Calculated properties

Al2GaN3 (Immm); vdW-DF-cx; directionally averaged hole effective mass (harmonic mean) 0.722 mₑ
GaBP2 (P-4m2); PW91; directionally averaged hole effective mass (harmonic mean) 0.261 mₑ
zinc-blende SiC, uniaxial strain ε = +1.2% along [110]; GFN1-xTB (tight binding); directionally averaged hole effective mass (harmonic mean) 0.724 mₑ; strain energy per atom 1.754 meV atom⁻¹; longitudinal stress in uniaxial tension (+) or compression (−) 4.154 GPa [measured: unstrained SiC (3C, F-43m): hole mass 0.45 m_e]
monoclinic Na3Y2LuS6 (sodium yttrium lutetium sulfide) (C2/m, No. 12); DFT-LDA; directionally averaged hole effective mass (harmonic mean) 0.503 mₑ; ω_max(Γ) of the simulation cell 283.3 1/cm; mixing energy relative to NaYS2 and NaLuS2 in the R-3m structure 0.972 meV atom⁻¹
rock-salt LiCl (Fm-3m, No. 225); DFT (PBE); directionally averaged hole effective mass (harmonic mean) 1.187 mₑ
rock-salt MgS (Fm-3m, No. 225), (001)-plane biaxial strain: +2%; PBE+D3(BJ); directionally averaged hole effective mass (harmonic mean) 0.497 mₑ; strain energy per atom 7.692 meV atom⁻¹; average in-plane normal stress (+ tensile, − compressive) 3.300 GPa
gamma-CuBr; DFT (PBE); directionally averaged hole effective mass (harmonic mean) 0.420 mₑ [measured: hole mass 1.4 m_e (weighted average)]
cubic Sr3CaS4 (strontium calcium sulfide) (Pm-3m, No. 221); DFT (PBEsol); directionally averaged hole effective mass (harmonic mean) 0.487 mₑ; Hill-averaged shear modulus GH 36.00 GPa; aggregate Young's modulus Y (VRH) 88.69 GPa; ω_max(Γ) of the simulation cell 232.9 1/cm; mixing energy relative to CaS and SrS in the Fm-3m structure 21.09 meV atom⁻¹; ν (Hill average) 0.232
marshite (CuI); GFN1-xTB (tight binding); directionally averaged hole effective mass (harmonic mean) 0.826 mₑ [measured: hole mass 1.4 m_e (γ)]
tetragonal HfSiSe4 (I41/amd, No. 141); r2SCAN meta-GGA; directionally averaged hole effective mass (harmonic mean) 0.854 mₑ
B3 AlAs, uniaxial ε_[110] = -3.6%, ε⊥ = 0; r2SCAN meta-GGA; directionally averaged hole effective mass (harmonic mean) 0.282 mₑ; strain energy per atom 14.36 meV atom⁻¹; longitudinal stress in uniaxial tension (+) or compression (−) -5.676 GPa
cubic K4ICl3 (Pm-3m, No. 221); DFT (PBE); directionally averaged hole effective mass (harmonic mean) 1.403 mₑ; Hill-averaged shear modulus GH 7.81 GPa; aggregate Young's modulus Y (VRH) 19.76 GPa; ω_max(Γ) of the simulation cell 163.0 1/cm; mixing energy relative to KCl and KI in the Fm-3m structure 41.98 meV atom⁻¹; ν (Hill average) 0.264
marcasite FeS2; DFT-LDA (remark: doubtful); directionally averaged hole effective mass (harmonic mean) 0.737 mₑ
beta-cristobalite SiO2 (I-42d, No. 122), uniaxial strain ε = +2% along [001]; DFT (PBEsol); directionally averaged hole effective mass (harmonic mean) 3.185 mₑ; strain energy per atom 1.501 meV atom⁻¹; longitudinal stress in uniaxial tension (+) or compression (−) 1.567 GPa
tetragonal Al2BP3 (I-4m2, No. 119); optB86b-vdW; directionally averaged hole effective mass (harmonic mean) 0.342 mₑ
wurtzite CdSe, at p = 2 GPa; GLLB-SC; directionally averaged hole effective mass (harmonic mean) 0.265 mₑ [measured: CdSe (P63mc) at ambient pressure: hole mass 0.6 m_e]